First-principles data

The recoil ejection of H from the surface of amorphous SiO2 with 2.1 OSiMe3 and 2.1 OH per nm² (kick along the outward normal to the H atom, which has 1 H-O bond to the surface and lies 3.80 Å below the highest atom, 1.45 nm² cell at 0 K, one trajectory after a recoil of 8.55 eV) was studied in r²SCAN molecular dynamics (remark: a learned potential made the glass), where its ΔE_pot at 1.36 fs equals 1.09 eV, its ΔE_pot at 2.89 fs equals 3.32 eV, its ΔE_pot at 4.75 fs equals 4.96 eV, its ΔE_pot at 6.94 fs equals 5.58 eV, its ΔE_pot at 9.31 fs equals 5.80 eV and its ΔE_pot at 12.18 fs equals 5.78 eV.